Calculated properties

Task: estimate the r2SCAN+rVV10 result for Ag5Te4Y (space group No. 2).
Answer: formation energy from the elements -0.45 eV/atom